DFT results

Within PW6B95-D3(BJ)//ωB97X-D3(BJ), the gas-phase addition RuO4 + NH3 → RuO2(NH2O)(OH) (remark: not checked against measurements; part of the path wasn't followed, so the barrier may be higher) is found to have an enthalpy of activation at 298 K (singlet pathway, from separated reactants) of 77.5 kJ mol⁻¹.
the gas-phase dissociative ionization e⁻ + BCl2(StBu) → BCl2 + StBu⁺ (rearranged) + 2 e⁻ was studied in B2GP-PLYP-D3(BJ)//ωB97X-D3(BJ) (remark: not checked against measurements), where its thermochemical reaction threshold ΔE(0 K) equals 10.72 eV.